Simulation summary

a free-standing (101) slab of polar orthorhombic (Pca21) ZrO2 with 8 cation layers (polar along c, each face carrying 1 NH3 per 37 Å² surface cell) was studied in r2SCAN+rVV10 (remark: not checked against measurements; it may have no barrier to the lower form; only metastable), where its ⟨d(M–NH2)⟩ for μ_2-NH2 on the P+ face equals 2.33 Å, its mean net charge from Bader analysis of NH2 with 2 cation neighbours on the polarisation's positive face equals -0.62 e, its avg. O bond length (O CN = 3, positive polar face) equals 2.13 Å, its mean QTAIM charge of O with 3 nearest-neighbour cations at the polarisation's positive face equals -1.31 e, its ⟨d(M–OH)⟩ for OH bound to 1 cation on the P+ face equals 1.99 Å and its mean Bader charge on OH bonded to 1 cation at the positive polar face equals -0.68 e.
Within r2SCAN+rVV10, an isolated slab with 6 metal-atom layers built from bulk P21/c Hf0.5Zr0.5O2 in the (010) orientation (alternating Hf and Zr planes, 2 NH3 adsorbed per 27 Å² cell on each surface) (remark: not checked against measurements; sensitive to the arrangement of H) is found to have a mean length of the bonds from μ_2-NH2 to cations on the lower-vacuum-level face of 2.25 Å, an avg. Bader charge of 2-fold cation-coordinated NH2 on the slab face with lower E_vac of -0.61 e, a mean d(cation–NH3) for NH3 bonded to 1 cation on the face with lower E_vac of 2.41 Å, an average NH3 Bader charge on the termination with the lower vacuum level (species bound to 1 cation) of 0.06 e, a mean d(M–O_2c) on the lower-E_vac face of 2.03 Å and an average Bader charge of O bonded to 2 cations at the surface with the lower vacuum level of -1.28 e.
Within r2SCAN+rVV10, a free-standing (101) film of 8 cation layers cut from polar orthorhombic (Pca21) HfO2 (polar axis c, with 1 × (NH2⁻ added on the positive face and H⁺ added on the negative face) per 36 Å² cell) (remark: not checked against measurements) is found to have a ⟨d(M–NH2)⟩ for μ_2-NH2 on the P+ face of 2.31 Å, a mean net charge from Bader analysis of NH2 with 2 cation neighbours on the polarisation's positive face of -0.62 e, an avg. O bond length (O CN = 2, positive polar face) of 2.03 Å, a mean QTAIM charge of O with 2 nearest-neighbour cations at the polarisation's positive face of -1.30 e, an avg. O bond length (O CN = 3, positive polar face) of 2.12 Å and a mean QTAIM charge of O with 3 nearest-neighbour cations at the polarisation's positive face of -1.33 e.